Hf substituting for Y in MgYRh (P31m) (1 in 9) was studied in r2SCAN+D3(BJ)-ATM+SOC, where its mean density of states in a window of roughly ±0.4 eV centred on E_F equals 0.554 states/eV per atom.